Mg$_2$Au$_3$Ag$_4$ in C2/m
functional: r2SCAN
lattice constant a: 9.394 Å
lattice constant b: 4.096 Å
lattice constant c: 8.667 Å
density: 11.39 g/cm³
mean distance to the nearest neighbour: 2.846 Å
β of the conventional cell: 110.6 °

NbSn5 in Pmma, Ta substituting for Nb, 1 in 4
functional: HSE06
density of states within about 0.4 eV of the Fermi level: 0.370 states/eV per atom

rutile TiO$_2$, La$_{\mathrm{Ti}}$, 25% La
functional: r2SCAN
net spin moment of the cell: 1 μB
largest spin moment on one atom: 0.758 μB

CdS(11$\bar{2}$0) in R3m, 6.2 Å film
functional: r2SCAN
electron affinity: 3.89 eV
measured: CdS (P63mc): electron affinity 4.5 eV

Ca2PdCu4Ge3 in P-4m2
functional: r²SCAN+SOC
density of states within about 0.4 eV of the Fermi level: 0.383 states/eV per atom

Ni3C in P6322, (11-20) surface, 6.8 Å film
functional: HSE06
density of states within about 0.2 eV of the Fermi level: 0.365 states/eV per atom

InAl$_2$NAs$_2$, slab cut parallel to the (11$\bar{2}$0) plane, about 8 Å thick (on the ordered crystal's own axes), with P for the outermost As
functional: LDA
ionization energy: 5.54 eV

ScW(001) in P4/nmm, 15.0 Å film
functional: HSE06
calculated band gap: 0.00 eV

Ba$_3$Ga$_2$, slab cut parallel to the (110) plane, about 12 Å thick
functional: r2SCAN
work function: 2.25 eV

Fe$_5$Pt$_4$Pd(110) in P2/m, 9.2 Å film
functional: HSE12s
net moment: 1.89 μB/atom

Ga$_5$AlP$_2$Sb$_4$ in P1, neutral v$_{\mathrm{Ga}}$ (site 2 of 3), 24-atom cell
functional: HSE06
calculated widest gap near the Fermi level: 0.576 eV
calculated gap between filled and empty levels: 0.000 eV

TaAg$_4$ in I4/m
functional: HSE06
energy of formation: 0.45 eV/atom